Calculated properties

| crystal | space group | case | functional | remark | result |
|---|---|---|---|---|---|
| GeSi3 | P-4m2 | Ru on Ge's site, an ordered alloy | DFT-HSE06 | - | nearest-neighbour distance dNN of Ru (neighbour: Si), charge 0 2.30 Å; displacement of Ru from the lattice site in charge state 0 0.03 Å |
| gaseous WCl3 | - | 10 Pa mixed with 100 Pa of N2 | unimolecular rate theory on ωB97M(2)//PBE0-D3(BJ) | the same calculation in ωB97M-V missed its lab check on main-group rates; a ground state's spin is unsure | decadic logarithm of the maximum total rate coefficient for single-step unimolecular decomposition in s⁻¹ at 100 °C -45.3; decadic logarithm of the maximum total rate coefficient for single-step unimolecular decomposition in s⁻¹ at 200 °C -33.0; decadic logarithm of the maximum total rate coefficient for single-step unimolecular decomposition in s⁻¹ at 300 °C -25.1; decadic logarithm of the maximum total rate coefficient for single-step unimolecular decomposition in s⁻¹ at 400 °C -19.6 |
| Ga2O3 in the amorphous phase | - | O atom (bonded to 3 Ga; 3.68 Å from the defect) at an O vacancy holding two H (charge 0; as two H on metals; the missing O was bonded to 3 Ga; nearest metals Ga at 1.7 Å, Ga at 1.9 Å, Ga at 2.1 Å, Ga at 2.9 Å and Ga at 3.2 Å) | HSE06 on r2SCAN geometries | such values missed their lab check; a learned potential made the glass | ¹⁷O quadrupole coupling C_Q (eQV_zz/h) 6.08 MHz |
| bare TiN(100) slab | - | (1-ethyl-1,4-cyclohexadiene)(ethylbenzene)ruthenium adsorbed on a full inhibitor layer of 3-hexyne (bound by hexyne → C6H9* + ½ H2; 2.8 per nm²), less one molecule per cell,, A = 1.78 nm², P = 10 Pa | transition-state theory on r2SCAN+rVV10 | not checked against measurements; with estimated vibrations | log10 of the equilibrium fractional coverage by the intact molecule at 250 °C, ignoring reactions -6.0 |
| hydroxylated monoclinic HfO2(-111) surface (2.3 terminal OH/nm², 2.3 bridging OH/nm²) | - | Hf atom (bonded to 4 Br, and to 2 O of the surface) of intact adsorbed HfBr4, coverage 0.76 × 10¹⁴ cm⁻² | r2SCAN ΔSCF on r2SCAN+rVV10 geometries | not checked against measurements; at best metastable, as a reacted form is lower; a bond of the surface opens; less sure for a transition metal in a compound | Hf 4f7/2 CLS relative to Hf coordinated to 4 Br in an isolated HfBr4 molecule -1.78 eV; initial-state contribution to the hafnium 4f7/2 chemical shift from hafnium with 4 bonded bromine neighbours in HfBr4 vapour -0.67 eV; electronic relaxation part of the hafnium 4f7/2 XPS shift, referenced to Hf attached to 4 Br in HfBr4 vapour -1.11 eV |
| wurtzite GaN | P63mc | Ge on N's site, net spin 3 μB at charge +2 and 2 μB at charge +1, in a metastable form at charge +1 | DFT-HSE06 | such energies were too low in their lab check | photon energy of vertical emission on electron capture at charge +2, if radiative 1.77 eV; vertical photoionization energy for electron emission from charge state +1 2.87 eV; vertical emission energy for radiative hole capture at charge state +1 0.34 eV; vertical photoionisation energy for hole release from charge state +2 1.44 eV |
| gas-phase reaction YCp2Ph → YCp2 + Ph | - | - | PBE0-D3(BJ) | - | r(Y-C), leaving ligand, reactant geometry 2.326 Å; total Wiberg-Mayer bond index to the leaving ligand 0.68; relaxed force constant of the bond that breaks 157 N/m; Σq_Bader over the atoms of the leaving ligand, reactant state -0.68 e; electronic dissociation energy to unrelaxed fragments 359 kJ mol⁻¹ |
| Si vacancy near the interface of SiO2 on 4H-SiC(11-20) | - | 0.7 Å into the 4H-SiC from interface 2, at a site bonded to 3 C + 1 O | DFT-HSE06 | one site in one model; the defect moves or rebonds away from this site | net spin magnetic moment in charge state +2 0.00 μ_B; d_min(O-C) across the vacancy, q = +2 1.34 Å |
| amorphous InGaZnO4 | - | reaction Zn-O + H2O → Zn-OH + H-O of one molecule with one Zn-O bond, at one 2.06 Å bond picked as typical, with the attacked Zn bonded to 5 O, and the leaving O to 1 Ga, 1 Zn and 2 In at angles of 95°, 104° and 125° to the bond | r2SCAN+rVV10 | a learned potential made the glass; other bonds change too; the molecule falls apart with no barrier; includes a lasting rearrangement of the glass | zero-point contribution to the energy of reaction (referenced to the isolated molecule and pristine glass) 0.13 eV |
| aqueous [Zr(C2H2O3)(OH)2(H2O)3] | - | distorted pentagonal bipyramidal, singlet, ligand bound by 1 alcohol O and 1 carboxyl O; ligand, in any protonation state: glycolate | B3LYP-D4/C-PCM with no outer waters | - | bond length from Zr to the ligand's alcohol O 2.047 Å; bond distance between the zirconium centre and the carboxyl O donor atom 2.208 Å; shortest Zr–O(hydroxide) distance 2.012 Å; maximum Zr–O bond length to a hydroxide ligand 2.053 Å; shortest Zr–OH2 bond length 2.317 Å; greatest zirconium–oxygen bond length to an aqua ligand 2.407 Å |
| amorphous Al2O3 surface with an OH density of 7.2 nm⁻² | - | reaction [C6H6N]* + W(CO)6 → [C6H6N]W(CO)5* + CO at a full inhibitor layer of aniline (bound by aniline + OH* → C6H6N* + H2O; 4.5 per nm²), A = 1.11 nm², P = 10 Pa | transition-state theory on ωB97M-V//r2SCAN+rVV10 | not checked against measurements; a structure isn't fully relaxed; from a constrained structure, not a true saddle; one patch of a glass that a learned potential made; the slab has a lower form; with estimated vibrations | Arrhenius activation energy at 250 °C, relative to the adsorbed state 4.88 eV; log10 of the rate constant from the adsorbed state in s⁻¹ at 250 °C -34.8; log10 of the probability of reaction per gas-surface collision at 250 °C -48.6 |
| electron-induced fragmentation of gas-phase ZrH into H⁺, a neutral zirconium atom and 2 outgoing electrons | - | - | CCSD(T)//ωB97X-D3(BJ) | not checked against measurements; a ground state's spin is unsure; an atom's spin-orbit lowering may be too small | thermodynamic threshold energy at 0 K 15.95 eV |
| the gas-phase dissociation C2H2 → CH + CH | - | parent molecule: acetylene | PBE0-D3(BJ)//ωB97X-D3(BJ) | not checked against measurements | bond dissociation energy at 0 K 9.95 eV |
| near-interface Ga dangling bond backed by three N, Al2O3 on Al0.25Ga0.75N(0001) | - | 0.9 Å into the Al0.25Ga0.75N from interface 1, the Ga face, (0001), of Al0.25Ga0.75N against Al2O3, total charge 0, reaction: Ga• + NH3 → Ga-NH2 + H | HISS | one path at one site in one model; the released atom ends up bonded, not free; not checked against measurements | apparent activation energy relative to the separated neutral dangling bond and gas-phase NH3 2.28 eV; energy of the final state with respect to the neutral dangling bond plus free NH3 1.89 eV |
| GaP | F-43m | Y on Ga's site at the intrinsic stacking fault on (111), charge 0, relative to its site in the bulk | r2SCAN (VASP) | not checked against measurements | segregation energy in a hexagonally stacked layer 0.4 Å from the fault centre towards the cation face -0.198 eV; relative defect energy ΔE at a hexagonal (h) site 2.8 Å from the fault mid-plane towards the anion-polar face -0.064 eV; relative energy of the site with local cubic stacking 3.6 Å from the fault midplane on the cation-face side -0.137 eV; site energy at 5.9 Å from the fault center toward the anion face (cubic stacking) 0.007 eV; relative energy of the site with local cubic stacking 9.9 Å from the fault midplane on the cation-face side -0.002 eV |
| one Au atom on free-standing intact monolayer h-BN under 2% biaxial tension | - | - | HSE06+rVV10 on r2SCAN+rVV10 geometries | not checked against measurements | energy barrier for passing through the monolayer from the landing site 8.27 eV |
| aluminum- and germanium-doped Pca2_1 ZrO2 with the two dopants on 12.5% and 6.25% of the cation sites respectively and 3.12% of the O sites vacant for charge compensation | - | zero external stress, one Zr26Al4Ge2O62 SQS supercell, one domain, index 1 for the long axis and 3 for the polar axis, pointing along P relative to fluorite | DFT-r2SCAN | not checked against measurements; the polar phase is strongly distorted | thin-film piezoelectric coefficient d33,f along c, substrate-clamped -11.30 pm/V |
| amorphous multicomponent oxide with In, Ga and Zn cations in a mole ratio of 2:1:2 | - | Ga atom (bonded to 4 O; 3.52 Å from the defect) at interstitial H (charge -1; as a hydroxyl; nearest metals Ga at 2.5 Å, Ga at 2.6 Å, Zn at 2.7 Å, Zn at 2.7 Å and Zn at 3.0 Å) | HSE06 on r2SCAN geometries | such values missed their lab check; a learned potential made the glass; it may ionize in a larger cell; metals trap two of the electrons, and in HSE06 such forms are almost never as stable as charge +1; includes a lasting rearrangement of the glass | C_Q (e²qQ/h) of ⁷¹Ga -16.6 MHz |
| wurtzite ZnO | P63mc | Nb on Zn's site, charge +3, no free-carrier scattering, 1e20 defects/cm³ | PBEsol (partly with r2SCAN force constants) + T-matrix and Boltzmann transport | the same calculation in r2SCAN missed its lab check on dopants that give free carriers; the defect's scattering is probably a little low; the change in the bonds probably reaches beyond the atoms calculated | κL (⊥ c, 300 K) 23.9 W m-1 K-1; phonon thermal conductivity parallel to the c-axis at room temperature 23.2 W m-1 K-1 |
| zinc-blende GeSi | F-43m | Au on Ge's site | DFT-r2SCAN | this charge state isn't settled | Q_Bader(Au), q = +1 -1.15 e |
| a single Co adatom on monolayer 1T-PtSe2 | - | unreacted with the surface | rev-vdW-DF2 | the same calculation in r2SCAN+rVV10 missed its lab check; rests on an intact structure that is metastable against reacting with the surface | atomic binding energy to the surface, referenced to the atom in vacuum (positive if bound) 2.50 eV |
| the reaction Al(iPr-amd)* → Al* + iPr-amd* on Al/Ni-terminated NiAl(110) | - | iPr-amd: N,N'-diisopropylacetamidinate | rev-vdW-DF2 | - | Al-N separation at the saddle point for the dissociating bond 3.40 Å; imaginary frequency of the transition state (magnitude, rigid slab) 48 1/cm; Q_ads^TS (Bader, net) -0.13 e; ZPE correction to Ea,fwd -0.04 eV |
| gaseous TaCl4(StBu) | - | name: (tert-butanethiolato)tetrachlorotantalum | ωB97X-D3(BJ) | - | Hirshfeld charge on Ta 0.55 e; minimum Hirshfeld charge on a single Cl atom -0.15 e; highest net charge on an individual chlorine atom from Hirshfeld population analysis -0.14 e; Hirshfeld charge on the tert-butanethiolato ligand 0.00 e |
| gas-phase reaction Al(CH3)2Cp → Al(CH3)Cp + CH3 | - | - | ωB97M(2)//PBE0-D3(BJ) | not checked against measurements | heat of reaction, ΔH, at 298 K 328.7 kJ mol⁻¹ |